Computed values

trigonal La2Ga6Sn (P-3m1) was studied in r²SCAN, where its closest Ga–Ga contact distance equals 2.66 Å, its nearest-neighbour Ga–Sn distance equals 2.85 Å and its nearest-neighbour La–Ga distance equals 3.28 Å. Hf4TaIn3 (I4/mmm) was studied in r²SCAN, where its E_form equals -0.2 eV/atom. Within HSE06, orthorhombic Sc7SbS5 (Cmcm) is found to have a calculated bandgap energy of 0.0 eV. Within r2SCAN+rVV10, tetragonal Cs2PtO2 (I4/mmm) is found to have a nearest-neighbour Pt–O distance of 1.84 Å and a nearest-neighbour Cs–O distance of 3.02 Å. Within r²SCAN, cubic Mg3Rh2Ga (Fd-3m) is found to have a real part ε_1 of the complex permittivity for 633 nm light of -3.5 and an imaginary permittivity ε″ at 633 nm of 19. Within r2SCAN+rVV10, hexagonal Ra3MnN3 (P6_3/m) is found to have a nearest-neighbour Mn–N distance of 1.71 Å and a nearest-neighbour Ra–N distance of 2.90 Å. Na2AgScCl6 (R3) was studied in r2SCAN+rVV10, where its ab-plane hole mass equals 5.8 m0 and its hole mass parallel to the c-axis equals 4.5 m0. rhombohedral RhCu8Zn6 (R-3) was studied in r²SCAN, where its real part ε_1 of the complex permittivity for 633 nm light equals -12 and its imaginary permittivity ε″ at 633 nm equals 16. monoclinic Na4AgPd3O8 (C2/m) was studied in r²SCAN, where its density-of-states mass of conduction electrons equals 11 m0, its N_C (300 K) equals 9.7e+20 cm^-3, its separation between the lowest conduction band and the next one of the same spin equals 0.24 eV, its effective hole mass equals 2.8 m0, its density of states effective mass of holes equals 4.8 m0 and its effective DOS N_v (T = 300 K) equals 2.6e+20 cm^-3. monoclinic Y4AlSeS2 (P2/m) was studied in r²SCAN, where its E_form equals -1.7 eV/atom. rhombohedral RhCu (R-3m) was studied in r²SCAN, where its imaginary part of the interband dielectric function at 0.5 eV equals 101, its imaginary part of the interband dielectric function at 0.75 eV equals 60, its imaginary part of the interband dielectric function at 1 eV equals 48, its imaginary part of the interband dielectric function at 1.25 eV equals 34, its imaginary part of the interband dielectric function at 1.5 eV equals 27 and its imaginary part of the interband dielectric function at 2 eV equals 16. monoclinic Ag2Cu(SeO3)2 (C2/m) was studied in r2SCAN+rVV10, where its E_form equals -0.6 eV/atom. Within r²SCAN, the 193Ir Mössbauer parameters of monoclinic La8CoRuIr2 (P2/m) is found to have an Ir isomer shift δ (vs. Ir metal) of 3.67 mm/s. orthorhombic Cs7TaAs4 (Pmn2_1) was studied in r2SCAN+rVV10, where its E above hull equals 0.0 meV/atom, its cohesive energy per atom equals 2.81 eV/atom, its ρ equals 4.92 g/cm^3 and its ΔE_f with SOC equals -0.637 eV/atom. trigonal Ta10Ga6B (P-31m) was studied in r²SCAN, where its reflectivity at 450 nm equals 48 %, its reflectivity at 550 nm equals 54 %, its reflectivity at 633 nm equals 54 % and its reflectivity at 650 nm equals 54 %. Within r²SCAN, hexagonal Pa2AgAl3 (P6_3/mmc) is found to have a Drude plasma energy ħΩ_p of 1.95 eV, a v_F,rms of 2.02 ×10⁵ m/s, a resistivity–mean free path product (ρλ) of 29.2 ×10⁻¹⁶ Ω m², a minimum unscreened plasma frequency of 1.94 eV, an ω_p,max of 1.96 eV and a ρ × λ (best axis) of 28.4 ×10⁻¹⁶ Ω m². tetragonal Rb2NiBr4Cl2 (I4/mmm) was studied in r2SCAN+U+rVV10, where its absorption cross section per unit volume of a small sphere in water from 400 to 700 nm equals 13 μm²/μm³ and its absorption cross section per unit volume of a small sphere in water from 700 to 1350 nm equals 22 μm²/μm³. orthorhombic Cs3Rh2O4 (Cmcm) was studied in r²SCAN, where its occupation n_5p per Cs atom equals 5.9, its mean energy of the filled cesium 5p states measured from the valence band edge equals -9.01 eV, its occupation n_4d per Rh atom equals 7.5, its mean energy of the filled rhodium 4d states measured from the valence band edge equals -2.42 eV, its occupation n_2p per O atom equals 5.0 and its mean energy of the filled oxygen 2p states measured from the valence band edge equals -3.67 eV. Within r²SCAN, Ba2AuGa7 (P4mm) is found to have an average Ba Bader charge of 1.24 e, an average Au Bader charge of -1.12 e and an average Ga Bader charge of -0.19 e. rhombohedral HfGe(BO3)2 (R-3) was studied in r2SCAN shifted to the HSE06 gap, where its ordinary index n_o at 589 nm (E ⊥ c) equals 2.06 and its real part of the refractive index for E ∥ c at 589 nm equals 1.99. tetragonal VFe2Pt3 (P4/mmm) was studied in r²SCAN, where its elastic stiffness C11 equals 458 GPa, its elastic stiffness C12 equals 86.7 GPa, its elastic stiffness C13 equals 157 GPa, its elastic stiffness C33 equals 356 GPa, its elastic stiffness C44 equals 123 GPa and its elastic stiffness C66 equals 62.9 GPa. triclinic V4O3F9 (P1) was studied in r2SCAN+U, where its E above hull equals 1 meV/atom and its ρ equals 3.51 g/cm^3. Within HSE06, monoclinic C6H15NO8 (P2_1) is found to have a calculated bandgap energy of 6.4 eV. Within HSE06, Na2MnGaS4 (I-4) is found to have a calculated bandgap energy of 1.8 eV.